Computed values

AgNaSe (space group P4/nmm) | r2SCAN shifted to the HSE06 gap | refractive index in the long-wavelength limit: 2.59 | optical dielectric constant: 6.73 | real part of the complex refractive index at 589 nm: 2.71 | long-wavelength birefringence: 0.005 | birefringence value (Δn) at λ = 589 nm: 0.370 | direct absorption onset at α = 1 μm⁻¹: 0.97 eV